Task: estimate the r²SCAN result for an O atom (bonded to 2 In and 1 Zn; 2.90 Å from the defect) (the lower in coupling of 2 such) at an O vacancy (charge 0; the missing O was bonded to 1 In, 2 Ga and 1 Zn; nearest metals In at 1.2 Å, Ga at 1.7 Å, Ga at 2.3 Å, Zn at 2.6 Å and In at 3.6 Å) in amorphous InGaZnO4 (cooled at 270 K/ps) (remark: such values missed their lab check; a learned potential made the glass).
Answer: ¹⁷O quadrupole coupling C_Q (eQV_zz/h) 4.69 MHz and electric field gradient asymmetry parameter 0.80